Calculated properties

1. CHCCHCO* on Rh(111): optB88-vdW//rev-vdW-DF2 (remark: the same calculation in rev-vdW-DF2 missed its lab check on binding energies) ΔG$_{ads}$ (harmonic approximation, 200 °C, 10 Pa) -2.37 eV, ΔG$_{ads}$ (harmonic approximation, 300 °C, 10 Pa) -2.05 eV, ΔG$_{ads}$ (harmonic approximation, 400 °C, 10 Pa) -1.73 eV
2. gas-phase reaction Ru(CO)4 → Ru(CO)3 + CO: r2SCAN-D4//PBE0-D3(BJ) (remark: this method missed its lab check) bond dissociation enthalpy at 298 K 179.0 kJ mol⁻¹
3. Ir in Fm-3m, free-standing 0.27 nm thick (110) film, 2 atomic layers, 300 K, current along [1-10]: PBEsol on rescaled r2SCAN geometries (remark: not checked against measurements) width-normalized ballistic conductance at ΔE$_F$ = -0.2 eV 6.12 G₀/nm, width-normalized ballistic conductance at ΔE$_F$ = -0.1 eV 6.24 G₀/nm, width-normalized ballistic conductance at ΔE$_F$ = +0.1 eV 6.87 G₀/nm, width-normalized ballistic conductance at ΔE$_F$ = +0.2 eV 7.17 G₀/nm
4. bare (0001)-oriented ruthenium surface, surface Ru atom (bonded to H and 9 Ru; level with the adsorbate-free surface's top heavy atom) beside intact adsorbed NEt3, coverage = 0.99/nm2: r2SCAN ΔSCF on r2SCAN+rVV10 geometries (remark: its lab check passed, but had no case like this) Ru 3d5/2 XPS peak position on a Fermi-referenced binding-energy scale calibrated with one measured line 279.66 eV, Ru 3d5/2 binding energy shift relative to the substrate peak -0.34 eV, initial-state contribution to the Ru 3d5/2 core-level shift relative to the substrate peak -0.28 eV, Ru 3d5/2 core-level shift from the substrate line (final-state part only) -0.06 eV
5. CH$_2$C(CH)N(ads) → CH$_2$CCH(ads) + N(ads) on NiSi(010) (Ni/Si termination, b < a < c): harmonic transition-state theory on r2SCAN+rVV10//rev-vdW-DF2 (remark: the same calculation in rev-vdW-DF2 missed its lab check on barriers) decadic logarithm of the forward rate coefficient in s⁻¹ at 200 °C -1.6, decadic logarithm of the forward rate coefficient in s⁻¹ at 300 °C 1.1, decadic logarithm of the forward rate coefficient in s⁻¹ at 400 °C 3.0, log10 of the reverse rate constant in s⁻¹ at 300 °C, per site at unit coverages -8.8
6. H interstitial near the amorphous Al$_2$O$_3$/amorphous InGa$_3$Zn$_2$O$_8$ interface, 0.6 Å from interface 1 in a-InGa$_3$Zn$_2$O$_8$, bonded to 1 O for q = +1 and to 1 Zn for q = -1: HSE06 (remark: one site in one model; a metastable level; this method missed its lab check) Franck–Condon (vertical) transition level from charge 0 to -1, above E$_v$ of a-InGa$_3$Zn$_2$O$_8$ 3.07 eV, ionic relaxation energy in charge state -1 after a vertical transition from charge state 0 1.45 eV, Franck–Condon (vertical) transition level from charge -1 to 0, above E$_v$ of a-InGa$_3$Zn$_2$O$_8$ 0.51 eV, ionic relaxation energy in charge state 0 after a vertical transition from charge state -1 1.11 eV, total mass-weighted displacement, 0/-1 4.1 amu^½ Å
7. AlN(0001) with 0.75 ML NH$_2$ + 0.25 ML NH$_3$ on the surface Al atoms, reaction AcOH → C2H3O2* + H* (AcOH = acetic acid), 1.00 nm² surface unit cell, gas-phase pressure of 10 Pa: transition-state theory on rev-vdW-DF2//r2SCAN+rVV10 (remark: this method missed its lab check on sticking probabilities; the polar slab has an unscreened field) log10 k$_{fwd}$ (k$_{fwd}$ in s⁻¹, adsorbed reactant) at 250 °C 12.5, log10 of the back-reaction rate constant in s⁻¹ at 250 °C 11.2, log10 of the site-normalized forward reaction rate in s⁻¹ at 250 °C, treating the reaction as irreversible 4.3
8. Mo (110), bare, reaction MoCl5 → MoCl4* + Cl* at a full inhibitor layer of butanoic acid (bound by nPrCOOH → C4H7O* + O* + ½ H2; 3.9 per nm²), less one molecule per cell,, cell footprint 1.54 nm²: r2SCAN+rVV10 (remark: other bonds change too) smaller reactive Mo-Cl separation at the transition state 2.52 Å, reacting Mo-Cl distance at the transition state (longer of two) 3.03 Å, Mo–Mo distance at the reaction center in the transition-state structure 2.97 Å
9. an interstitial H2 molecule in amorphous In-Ga-Zn oxide (In:Ga:Zn = 2:1:2), mean over sites beside voids: DD-PBE0 (remark: a learned potential made the glass; not checked against measurements) lowest single-hop barrier for H$_2$ dissociation into a metal-bound H and a hydroxyl in charge state 0 0.42 eV, lowest single-jump migration energy E$_m$ of H$_2$ (charge 0) 0.73 eV
10. gas-phase ion-pair formation e⁻ + Ru(CO)(NH3) → Ru(NH3)⁻ (as loosely held pieces) + CO⁺ + e⁻: PBE0-D3(BJ)//ωB97X-D3(BJ) (remark: not checked against measurements) thermochemical onset at 0 K 16.29 eV
11. first transition state in the aqueous cleavage of the Si-N bond of Si(OH)2-NH in the ring Si(OH)2NH(SiH2NH) (a cluster model of silicon nitride) by water (helped by H3PO4), 3 further explicit waters, etchant at 1 mol/L, associative path; at this point: Si-O forms: B3LYP-D4/C-PCM silicon–nitrogen separation along the bond to the leaving group 1.713 Å, magnitude of the imaginary wavenumber 81 cm-1, interatomic distance r(Si-O) for the developing bond 3.029 Å, bond angle between the attacking and departing groups 84 °
12. gaseous AlH2(tBu), name: (tert-butyl)dihydridoaluminium: ωB97M-V//ωB97X-D3(BJ) (remark: not checked against measurements) EA_adiab 0.26 eV, E(neutral) − E(anion) at the anion's equilibrium geometry 0.91 eV